DFT results

r2SCAN+rVV10 run on La₈AsTe₄S₃ (No. 166) finished: n(La 5d) per atom summed over filled states = 2.1, n(La 4f) per atom summed over filled states = 0.2, occupied La 4f band centre relative to EF = -2.27 eV, n(As 4s) per atom summed over filled states = 1.4, occupied As 4s band centre relative to EF = -10.67 eV, n(As 4p) per atom summed over filled states = 3.7
r²SCAN run on Na₄CdPt₃O₈ (No. 12) finished: n(Cd 4d) per atom summed over filled states = 9.9, Cd 4d-band center vs. VBM (occupied states) = -7.98 eV, n(Pt 5d) per atom summed over filled states = 7.9, Pt 5d-band center vs. VBM (occupied states) = -3.33 eV, n(O 2p) per atom summed over filled states = 5.0, O 2p-band center vs. VBM (occupied states) = -3.92 eV